Computed values

FeCoNi (I4mm) by PBE -> formation energy 0.04 eV/atom
SrGeCl4 (P4/nmm) by rev-vdW-DF2 -> formation energy -1.73 eV/atom
SnGe4SeTe4 (Cm) by AM05 (remark: doubtful: it includes the strain energy of another functional's geometry) -> formation energy -0.14 eV/atom
Fe3CoPd3Ni5 (Pmm2) by PBE -> formation energy -0.06 eV/atom
SnSi2O6 (C222) by PBEsol -> formation energy -2.35 eV/atom
RbMg3MnF9 (P-6c2) by PBE+U -> formation energy -3.46 eV/atom
NaBiTi2O6 (P4mm) by MACE-MPA-0 (machine-learned potential) (remark: doubtful: it relaxed to a cell whose proportions differ from the given one's by over 8%) -> formation energy -2.58 eV/atom
La4S5O (Cm) by r2SCAN (remark: doubtful: it includes the strain energy of another functional's geometry) -> formation energy -2.70 eV/atom
ZrTaSe2Te2 (P2/m) by PBEsol -> formation energy -0.82 eV/atom
SrCaHf2O6 (P4/mmm) by PBEsol -> formation energy -3.41 eV/atom
Ta2WGeSi4 (Pmm2) by PBE -> formation energy 0.05 eV/atom
Sr2ZrTiO6 (P4/mmm) by PBEsol -> formation energy -3.31 eV/atom
VTi3Si3Ge (Pm) by r2SCAN+SOC (remark: doubtful: it includes the strain energy of another functional's geometry) -> formation energy -0.44 eV/atom
Co3AgCuIn (P3m1) by MACE-MPA-0 (machine-learned potential) -> formation energy 0.36 eV/atom
Fe7Pt8Ni (Cmmm) by MACE-MPA-0 (machine-learned potential) -> formation energy -0.22 eV/atom
Mg2InVO6 (Cc) by WC (remark: doubtful: it includes the strain energy of another functional's geometry) -> formation energy -2.32 eV/atom
Ti2VCN2 (C2/m), C2/m order by PET-MAD-S 1.6 (machine-learned potential) -> formation energy -1.48 eV/atom
AgAuPd2In8 (P422) by PET-OMat-S (machine-learned potential) -> formation energy -0.23 eV/atom
VN (P63/mmc), started as NiAs type by LDA (remark: doubtful: it includes the strain energy of another functional's geometry) -> formation energy -1.54 eV/atom [measured: VN (Fm-3m): formation enthalpy -217.2 kJ/mol (298 K)]
Ta2O5 (Pbam) by PBE (remark: doubtful: it includes the strain energy of another functional's geometry) -> formation energy -2.74 eV/atom [measured: Ta2O5 (phase not stated): formation enthalpy -2100 kJ/mol (298 K)]
Ge2PbSiN4 (I-4) by r2SCAN (remark: doubtful) -> formation energy 0.04 eV/atom
Rh2CoPtAl4 (P4/mmm) by PBEsol -> formation energy -0.91 eV/atom
SnZrSe4 (P-3m1) by PBE+D3(BJ) -> formation energy -0.85 eV/atom
AgPdSi2 (Cmcm) by r2SCAN (remark: doubtful: it includes the strain energy of another functional's geometry) -> formation energy -0.01 eV/atom